Calculated properties

Formula  Space group  Case  Method  Calculated E_gap [eV]
PtCuAgZn intermetallic  P4mm  -  HSE06  0.0
zinc hafnium titanium oxide (Zn2HfTiO6)  R3  -  PBE0+SOC  5.6
Fe2GaGe  Fm-3m  -  revTPSS  0.0
NbAl5  Cm  -  HSE12  0.0
Pt3Ni2Au  P4/mmm  at 2.5 GPa  PBEsol+SOC  0.0
In3AlGa3SbAs6  Cm  -  HSE06  0.5
Sr2CuIrIn4 intermetallic  Amm2  -  HSEsol  0.0
NaYO2  P63/mmc  +1% uniaxial strain along [11-20]  BLYP  3.8
NbPt2 intermetallic  Fd-3m  -  HSE12  0.0
VInSbF6  P3  +2% biaxial strain in the (0001) plane, other dimensions held  LDA  0.6
strontium oxide (SrO2)  Cmcm  on the lattice of CaO2  r2SCAN0  5.9
calcium bismuth oxide (Ca2Bi2O7)  C2/m  on the lattice of Ca2V2O7  TASK  1.6
Y4NO3  Pm-3m  -  HSE12s+SOC  0.0
magnesium zinc sulfide (Mg3ZnS4)  P-43m  -  HSE06  4.1
calcium yttrium gold oxide (Ca2YAuO6)  Fm-3m  -  DD-r2SCANH  4.3
ScSF  Pnma  -  r²SCAN  2.3